Simulation summary

r²SCAN+rVV10 gives the (0001) surface of Y3SCl3 (R-3) a surface energy of 0.11 J/m².

r²SCAN predicts that Nb36PtGa17C18 (P-6m2) has a theoretical band gap of 0.00 eV.

r²SCAN predicts that NiZr12Sn3O32 (I-42m) has a formation energy of -3.13 eV per atom.

r²SCAN gives Rh (rhodium metal) a formation energy of 0.00 eV per atom.

the study of a defect in DD-RSH-CAM (with r²SCAN+rVV10's lattice and size correction) predicts that interstitial Al in Tl2TeO3 (P21/c) has a defect's deepest level by DD-RSH-CAM, from the nearer band edge of 0.86 eV.

HSE06, as a correction to r²SCAN+rVV10 predicts that the (011) surface of CuCdAlS3 (C2221) has an ionisation energy by HSE06 of 6.24 eV and an electron affinity by HSE06 of 3.76 eV.

r²SCAN predicts that SnCdNa2S4 (I-4, #82) has a density of 3.15 g/cm³, an energy above competing phases of 27 meV/atom and a cohesive energy of 3.24 eV/atom.

r²SCAN+rVV10 predicts that a SnPtLa3(301) slab (Pnma, #62) has a work function of 2.77 eV.